We ran HSE06 on a substitutional Sb impurity at the N site (Sb_N) in aluminum nitride (charge +3, spin 3/2, about C3v symmetry, nucleus: Al with 4 N at 1.87 to 1.98 Å, 1 Sb at 2.54 Å and 3 Al at 2.55 Å, 2.54 Å from the atom with the most spin) (remark: the ground state is unsure; the isotropic part lacks core polarization) and found that its smallest-magnitude principal component of A(²⁷Al) is -11.8 MHz, its ²⁷Al principal hyperfine constant A_ii (middle in magnitude) is -15.3 MHz and its largest-magnitude principal component of A(²⁷Al) is -15.3 MHz.